DFT results

As on Ga's site near the interface of HfO2 on GaAs(110), 7.1 Å into the GaAs from interface 2, the lower (110) face of GaAs against HfO2, at a site bonded to 4 As by HSE06 (remark: one site in one model; this method missed its lab check) → vertical trap level above E$_V$ of GaAs, charge state +2 → +1 0.59 eV, relaxation energy after the vertical transition from charge +2 to +1 0.21 eV, vertical trap level above E$_V$ of GaAs, charge state +1 → +2 0.19 eV, relaxation energy after the vertical transition from charge +1 to +2 0.19 eV, configuration coordinate displacement ΔQ for the +2/+1 transition 2.1 amu^½ Å